Computed values

| crystal | system | method | remark | result |
|---|---|---|---|---|
| the gas-phase reaction AlH2I → AlH + HI | - | transition-state theory on CCSD(T)//ωB97M-V with Lindemann falloff | the same calculation in ωB97M-V missed its lab check on main-group rates; the saddle lies below the separated products | base-10 logarithm of the reaction rate constant in s⁻¹ at 300 °C in N₂ at 100 Pa -11.8 |
| reaction cyclo[CCHCHCHCH]* → cyclo[CCCHCHCH]* + H* on Mo/Si-terminated tetragonal MoSi2(110) | - | RPBE//rev-vdW-DF2 | - | energy barrier for the surface reaction from the adsorbed initial state 0.48 eV |
| hydroxylated m-ZrO₂(1̄11) surface (4.5 bridging OH/nm²) | reaction O-H* + Si(nPr)(OMe)3 → O-Si(nPr)(OMe)2* + MeOH (Si(nPr)(OMe)3 = trimethoxy(propyl)silane), 1.33 nm² cell | ωB97M-V//r2SCAN+rVV10 | r2SCAN+rVV10 missed its lab check on barriers; includes a rearrangement of the surface | activation energy from the adsorbed state 0.56 eV |
| zinc-blende GaP | Ge_Ga defect, charge +1 | r2SCAN | - | onsite force constant Φ_ii of the germanium atom along any direction 13.2 eV/Å² |